{"formula": "AlLa6Sb2(10-10) surface", "sg": "P-62m", "case": "14.7 Å thick", "xc": "DFT-PBEsol", "E_surf [J/m2]": 0.91}
{"formula": "NiCaGe(100) surface", "sg": "P4/nmm", "case": "8.3 Å thick", "xc": "HISS", "remark": "doubtful: it includes the strain energy of another functional's geometry", "E_surf [J/m2]": 0.90}